Simulation summary

At the HSE06 level, a Zn-site vacancy paired with N at the O position in wurtzite zinc monoxide (charge -2, spin 1/2, about Cs symmetry, nucleus: Zn with 1 N at 1.90 Å and 3 O at 1.98 to 2.03 Å, 1.9 Å from the atom with the most spin, mean of 2 alike) (remark: the isotropic part lacks core polarization) shows an isotropic hyperfine coupling constant of ⁶⁷Zn of -30.2 MHz and a ⁶⁷Zn anisotropic hyperfine constant b (A∥ = a + 2b) of -2.30 MHz.